First-principles data

We ran r2SCAN+U on V2OF5 (P1) and found that its onset of opposite-spin states below the top of the valence band is 2.79 eV and its E_CBM(opposite spin) − E_CBM is 1.08 eV.

When Ca3Pu2TaN6 (C2/m) is calculated with DFT (r2SCAN), the site-resolved magnetic moment (Pu) is 3.93 μB and the site-resolved magnetic moment (Ta) is 0.08 μB.

We ran DFT (r2SCAN) on SrCaMgZn (P4mm) and found that its electric field gradient Vzz at Sr is -1.51 ×10²¹ V/m², its asymmetry parameter η of the Sr EFG tensor is 0.00, its absolute value of eQV_zz/h at the strontium nucleus is 11.1 MHz, its maximum strontium nuclear quadrupole resonance (NQR) frequency is 1.85 MHz, its electric field gradient Vzz at Ca is 0.76 ×10²¹ V/m² and its asymmetry parameter η of the Ca EFG tensor is 0.00.

We ran DFT (r2SCAN) on Rb2ZnO2 (Ibam) and found that its E_form is -1.42 eV atom⁻¹.

When C2H8AgAsF6N2 (Pnma) is calculated with r2SCAN+rVV10 shifted to the HSE06 gap, the RI at 589 nm (along a) is 1.54, the refractive index n along [010] at λ = 589 nm is 1.56 and the c-axis refractive index at 589 nm is 1.55.

We ran DFT (r2SCAN) on NiPd4Zn3 (P4/mmm) and found that its worst-axis resistivity scaling figure of merit ρ0 × λ is 14.9 ×10⁻¹⁶ Ω m² and its transport spin polarisation is 43 %.

We ran DFT (r2SCAN) on Sr2PdIn3 (P63/mmc) and found that its reflectivity for light of wavelength 450 nm is 54 %, its reflectivity for light of wavelength 550 nm is 51 %, its reflectivity for light of wavelength 633 nm is 54 % and its reflectivity for light of wavelength 650 nm is 56 %.

When V4Rh3Pt (Pmma) is calculated with DFT (r2SCAN), the per-atom electron population of the occupied V(3d) states is 3.8, the centre of gravity of the occupied V 3d states with respect to the Fermi energy is -2.00 eV, the per-atom electron population of the occupied Rh(4d) states is 8.3, the centre of gravity of the occupied Rh 4d states with respect to the Fermi energy is -3.17 eV, the per-atom electron population of the occupied Pt(5d) states is 8.8 and the centre of gravity of the occupied Pt 5d states with respect to the Fermi energy is -4.43 eV.

When Nb6FeRh (I4/mmm) is calculated with DFT (r2SCAN), the worst-axis resistivity scaling figure of merit ρ0 × λ is 17.4 ×10⁻¹⁶ Ω m².

When SmCuSn (P63/mmc) is calculated with DFT (r2SCAN), the per-atom electron population of the occupied Sn(5p) states is 3.3 and the centre of gravity of the occupied Sn 5p states with respect to the Fermi energy is -2.37 eV.

We ran hybrid DFT (HSE06) on Cr(C3H6O)2(SCN)2 (P-1) and found that its calculated smallest direct gap is 2.58 eV.

When Cu5Co19O32 (Cm) is calculated with r2SCAN+U, the volume is 9.3 Å³ per atom.

We ran DFT (r2SCAN) on Y4AuZn3 (P4/mmm) and found that its compression modulus is 71 GPa.

When TiZnBi (I4/mmm) is calculated with DFT (r2SCAN), the magnetization is 0.055 T and the P(EF) is -5 %.

When Ti4Fe5Al (P4/mmm) is calculated with DFT (r2SCAN), the imaginary part of the interband dielectric function at 3 eV is 29 and the imaginary part of the interband dielectric function at 5 eV is 11.

When ZnGa3ON3 (P1) is calculated with DFT (r2SCAN), the DOS at the Fermi level is 0.005 per eV per atom.

We ran DFT (r2SCAN) on Ba2Au6ZnAl (R-3m) and found that its E_form is -0.61 eV atom⁻¹.

We ran DFT (r2SCAN) on W2RhPt2 (C2/m) and found that its unscreened intraband plasma energy is 5.52 eV, its minimum Drude plasma frequency over polarization directions is 3.93 eV, its quasi-static Q_LSPR (−ε1/ε2) at 633 nm is 0.08, its solar absorptivity of the opaque material is 34 %, its luminous transmittance T_lum for a 10 nm thin film is 15 % and its bandwidth of hyperbolic dispersion is 0.00 eV.

We ran DFT (r2SCAN) on Sc4CoCu2 (Cmmm) and found that its magnetization M is 0.00 Bohr magnetons per atom.

We ran DFT (r2SCAN) on Sc5Ga2 (Ibam) and found that its magnetization M is 0.35 Bohr magnetons per atom.

When BiRhO3 (C2/m) is calculated with DFT (r2SCAN), the volume is 13.2 Å³ per atom.

When SrGdCuTeSe2 (Cmcm) is calculated with r2SCAN+rVV10, the per-atom electron population of the occupied Gd(5d) states is 1.9, the per-atom electron population of the occupied Gd(4f) states is 7.1, the gadolinium 4f band centre (filled states only, valence band top at zero) is -5.27 eV, the per-atom electron population of the occupied Cu(3d) states is 9.8, the copper 3d band centre (filled states only, valence band top at zero) is -2.16 eV and the per-atom electron population of the occupied Te(5s) states is 1.7.

We ran r2SCAN shifted to the HSE06 gap on Li2WO3(TeO3) (P21/c) and found that its absorption threshold for vertical transitions at α = 1 μm⁻¹ is 4.98 eV, its calculated absorption onset energy minus bandgap is 0.06 eV, its absorption threshold for vertical transitions at α = 10 μm⁻¹ is 5.20 eV, its absorption coefficient at 589 nm from direct transitions is 0.00 per μm and its theoretical maximum power conversion efficiency of a 0.5 μm thick solar cell from direct absorption is 0.0 %.

When Ti3In (P21/m) is calculated with DFT (r2SCAN), the closest Ti–Ti contact distance is 2.82 Å and the shortest Ti–In bond length is 2.87 Å.

We ran DFT (r2SCAN) on Pt2Cu5 (C2/c) and found that its perceptual lightness L* is 84, its CIELAB red-green coordinate a* is 1, its CIELAB b* (+ yellow, − blue) is 5 and its CIE 1976 a,b chroma is 5.

We ran r2SCAN+rVV10 on KInGe2Cl8 (P-1) and found that its absolute value of eQV_zz/h at the indium nucleus is 249 MHz, its maximum indium nuclear quadrupole resonance (NQR) frequency is 41.4 MHz, its electric field gradient Vzz at Ge is -14.2 ×10²¹ V/m², its asymmetry parameter η of the Ge EFG tensor is 0.20, its absolute value of eQV_zz/h at the germanium nucleus is 67.5 MHz and its maximum germanium nuclear quadrupole resonance (NQR) frequency is 11.2 MHz.

We ran DFT (r2SCAN) on La3Ni7Ge4 (C2/m) and found that its 5d-projected local density of states at the Fermi level per eV per lanthanum atom is 0.45, its 4f-projected local density of states at the Fermi level per eV per lanthanum atom is 0.068, its 3d-projected local density of states at the Fermi level per eV per nickel atom is 0.56, its 4s-projected local density of states at the Fermi level per eV per germanium atom is 0.024 and its 4p-projected local density of states at the Fermi level per eV per germanium atom is 0.42.

We ran DFT (r2SCAN) on ThCr2Si2 (I4/mmm) and found that its E_form is -0.57 eV atom⁻¹.

We ran DFT (r2SCAN) on Ti2GaSb3 (P-4m2) and found that its mean Ti Bader volume is 11.6 Å^3, its mean Ga Bader volume is 17.7 Å^3 and its mean Sb Bader volume is 26.9 Å^3.

We ran r2SCAN+U on Sr12Fe8O27 (P-1) and found that its per-atom electron population of the occupied Fe(3d) states is 5.6, its centre of gravity of the occupied Fe 3d states with respect to the Fermi energy is -6.08 eV, its per-atom electron population of the occupied O(2p) states is 5.2 and its centre of gravity of the occupied O 2p states with respect to the Fermi energy is -2.64 eV.

We ran r2SCAN+rVV10 on C4H12ORe (C2/c) and found that its shear elastic modulus is 7.9 GPa, its Young modulus is 19.3 GPa, its negative ratio of transverse to axial strain is 0.22, its crystallographic density Dx is 2.82 g/cm³, its K is 11.5 GPa and its universal anisotropy index A^U is 0.13.

When TmCo4B (P6/mmm) is calculated with DFT (r2SCAN), the unscreened intraband plasma energy is 3.41 eV, the minimum Drude plasma frequency over polarization directions is 2.87 eV, the position of the lowest plasmon resonance is 16.08 eV, the quasi-static Q_LSPR (−ε1/ε2) at 633 nm is 0.25, the solar absorptivity of the opaque material is 38 % and the luminous transmittance T_lum for a 10 nm thin film is 22 %.